With HSE06, we obtain for InScPt$_{2}$Ga$_{2}$ (P$\bar{3}$m1, trigonal) (at 5 GPa) a DOS within ~0.2 eV of E$_{F}$ of 0.315 states/eV per atom. With HSE06, we obtain for AlInPSb (Pm, monoclinic) (on the lattice of AlGaPSb) a theoretical band gap E$_{g}$ of 0.80 eV. Calculations on CdSc$_{2}$HfO$_{6}$ (P$\bar{6}$m2, hexagonal) with r²SCAN yield a R(589 nm) of 11.87 %, a n at 589 nm of 2.050, an extinction coefficient k at 589 nm of 0.032, a n at 193 nm of 2.422 and an extinction coefficient k at 193 nm of 1.014. With PBEsol, we obtain for Hg$_{3}$MgSe$_{2}$Te$_{2}$ (R3m, rhombohedral) an average volume per atom of 31.1 Å^3/atom. With LDA (VWN), we obtain for LiIrPb$_{2}$O$_{6}$ (R3, rhombohedral) a theoretical band gap E$_{g}$ of 0.00 eV. Calculations on KBiSSe (P2/m) with HSE06 yield a theoretical band gap E$_{g}$ of 1.89 eV. Calculations on NaCuBi$_{2}$O$_{2}$Se$_{2}$ (P$\bar{4}$m2, tetragonal) with sX-LDA yield a theoretical minimum direct band gap of 1.539 eV. Calculations on Sn$_{2}$CrTe$_{2}$F$_{2}$ (P$\bar{4}$m2, tetragonal) (+3% biaxial strain in the (001) plane) with r²SCAN (remark: not the ground state) yield a net magnetic moment μ of 0.00 μB per atom. Calculations on TaCo$_{2}$Al$_{3}$ (P4/mmm, tetragonal) with HSE06 yield a DOS within ~0.2 eV of E$_{F}$ of 0.223 states/eV per atom. Calculations on PbSnTeSe (Pmm2) (-1.5% uniaxial strain along [100], other dimensions held) with r²SCAN yield a strain energy E$_{s}$ of 1.704 meV/atom and a uniaxial stress (+ tensile, − compressive) of -1.143 GPa. With MACE-MPA-0 (machine-learned potential), we obtain for ScBi$_{2}$Sb (Cmc2$_{1}$, orthorhombic) (remark: doubtful: it relaxed to a cell whose proportions differ from the given one's by over 8%) a Hill shear modulus of 11.63 GPa, a Young's modulus (Voigt–Reuss–Hill average) of 32.16 GPa, a polycrystalline Poisson's ratio ν (Hill average) of 0.382, a polycrystalline longitudinal sound velocity of 2.639 km/s, a transverse elastic wave velocity in the polycrystal of 1.153 km/s and a Debye temperature (elastic) of 128.0 K. Calculations on WPt$_{2}$Co (Cmcm, orthorhombic) (at 2 GPa) with PBEsol yield a net magnetic moment μ of 0.10 μB per atom.